Computed values

## GaVS4 (space group Cmcm), (001) plane strained biaxially by +0.8%
PBEsol results
longest V–neighbour distance in the first coordination sphere: 2.231 Å
ε⊥ (normal to the (001) plane): -0.347 %

## Ti3Nb2VN6 (space group Amm2), (001) plane strained biaxially by +1.5%
r2SCAN results
longest V–neighbour distance in the first coordination sphere: 2.132 Å
ε⊥ (normal to the (001) plane): -0.830 %

## Hf2VC3 (space group C2/m), +2% uniaxial strain along [010]
PBE results
longest V–neighbour distance in the first coordination sphere: 2.224 Å
mean transverse normal strain: -0.409 %

## WVO4 (space group Cmmm)
PBE results
longest V–neighbour distance in the first coordination sphere: 1.994 Å

## Ta3VO10 (space group Pm), pressurized to 5 GPa
r2SCAN results
longest V–neighbour distance in the first coordination sphere: 1.738 Å
ΔV/V: -2.384 %

## ScVSi2 (space group Pmma)
PBE results
longest V–neighbour distance in the first coordination sphere: 2.620 Å

## Zr2V3W4Mo (space group Cmm2), uniaxial [010] strain of +3%
r2SCAN results
longest V–neighbour distance in the first coordination sphere: 3.152 Å
mean transverse normal strain: -0.849 %

## Pt2Mo-type VNi2, (100) plane strained biaxially by -1.5%
r2SCAN results
longest V–neighbour distance in the first coordination sphere: 2.546 Å
ε⊥ (normal to the (100) plane): 1.594 %

## ZnV2O6 (space group C2), uniaxial [001] strain of +0.5%
PBEsol results
longest V–neighbour distance in the first coordination sphere: 1.662 Å

## TiV2NbO8 (space group C2/m), (010) plane strained biaxially by -1%
PBE results
longest V–neighbour distance in the first coordination sphere: 1.984 Å
ε⊥ (normal to the (010) plane): 0.673 %

## VHf2NbC4 (space group Pmmm)
r2SCAN results
longest V–neighbour distance in the first coordination sphere: 2.239 Å

## V2H (space group C222)
r2SCAN results
longest V–neighbour distance in the first coordination sphere: 1.778 Å

## V2TaNbO8 (space group Imm2), -1.6% uniaxial strain along [010]
PBE results
longest V–neighbour distance in the first coordination sphere: 2.048 Å
mean transverse normal strain: 0.313 %

## MnVNP (space group Cc), (001) plane strained biaxially by -1.6%
PBEsol results
longest V–neighbour distance in the first coordination sphere: 2.105 Å
ε⊥ (normal to the (001) plane): 1.568 %

## VWN2 (space group Pmn21), +3% biaxial strain in the (001) plane
r2SCAN results
longest V–neighbour distance in the first coordination sphere: 2.014 Å
ε⊥ (normal to the (001) plane): -3.196 %

## MoVSn2Se8 (space group Pm), (001) plane strained biaxially by -0.8%
rev-vdW-DF2 results
longest V–neighbour distance in the first coordination sphere: 2.606 Å
ε⊥ (normal to the (001) plane): 0.990 %

## RuVO4 (space group Cmmm), (001) plane strained biaxially by -1%
PBEsol results
longest V–neighbour distance in the first coordination sphere: 1.889 Å
ε⊥ (normal to the (001) plane): 1.068 %

## TaVO5 (space group P21/m), pressurized to 6 GPa
r2SCAN results
longest V–neighbour distance in the first coordination sphere: 1.980 Å
ΔV/V: -3.246 %

## NbVMoO8 (space group Cm), uniaxial [001] strain of +2%
r2SCAN results
longest V–neighbour distance in the first coordination sphere: 1.730 Å
mean transverse normal strain: -0.299 %

## MnVO4 (space group Cmmm), (001) plane strained biaxially by +2%
PBE results
longest V–neighbour distance in the first coordination sphere: 1.958 Å
ε⊥ (normal to the (001) plane): -1.276 %

## Li2VSe2 (space group Fmm2), (001) plane strained biaxially by -2%
PBEsol results
longest V–neighbour distance in the first coordination sphere: 2.492 Å
ε⊥ (normal to the (001) plane): 1.758 %

## HfVRe (space group Imma)
PBEsol results
longest V–neighbour distance in the first coordination sphere: 2.583 Å

## Ta2NbVO10 (space group Pm), uniaxial [100] strain of +3%
r2SCAN results
longest V–neighbour distance in the first coordination sphere: 2.027 Å
mean transverse normal strain: -0.512 %

## Ti2VMoSi8 (space group C222)
PBE results
longest V–neighbour distance in the first coordination sphere: 2.754 Å

## WVSi2 (space group Pmm2)
PBE results
longest V–neighbour distance in the first coordination sphere: 2.511 Å

## AuFeV2O7 (space group C2), (001) plane strained biaxially by +0.5%
PBE results
longest V–neighbour distance in the first coordination sphere: 1.806 Å
ε⊥ (normal to the (001) plane): -0.397 %

## Ti2VMoN4 (space group Cm), (010) plane strained biaxially by +3.6%
PBE results
longest V–neighbour distance in the first coordination sphere: 2.371 Å
ε⊥ (normal to the (010) plane): -2.112 %

## MgBiVO5 (space group P21/c), (001) plane strained biaxially by +0.8%
PBEsol results
longest V–neighbour distance in the first coordination sphere: 1.736 Å
ε⊥ (normal to the (001) plane): -0.691 %

## Ti3VO8 (space group Cm), (001) plane strained biaxially by -3%
r2SCAN results
longest V–neighbour distance in the first coordination sphere: 1.666 Å
ε⊥ (normal to the (001) plane): 3.082 %

## Al3V3N8 (space group Pm), (100) plane strained biaxially by +0.5%
PBEsol results
longest V–neighbour distance in the first coordination sphere: 2.141 Å
ε⊥ (normal to the (100) plane): -0.418 %

## Mo2V2S7Se (space group Pm), uniaxial [001] strain of -3%
PBE+D3(BJ) results
longest V–neighbour distance in the first coordination sphere: 2.345 Å
mean transverse normal strain: 0.186 %

## PbV2O6 (space group C2/m), (001) plane strained biaxially by +1.5%
rev-vdW-DF2 results
longest V–neighbour distance in the first coordination sphere: 1.694 Å
ε⊥ (normal to the (001) plane): -0.319 %